Formula  Case  Functional  Remark  Hf 4f7/2 binding energy (referenced to the vacuum level of the adsorbate-free surface, calibrated to one measured line) [eV]
amorphous HfO2 surface with F at an areal density of 6.7 atoms/nm²  surface Hf atom (bonded to 3 O and 4 F, and to N of the adsorbate; 2.7 Å below the adsorbate-free surface's top heavy atom) beside intact adsorbed N2, surface coverage 0.84 nm⁻²  HSE06 ΔSCF on r²SCAN+rVV10 geometries  its lab check passed, but had no case like this; one small patch, and a learned potential made the glass; the surface is metastable, as it has a lower form; its calibration, in a metal, may not carry over; less sure for a transition metal in a compound  22.87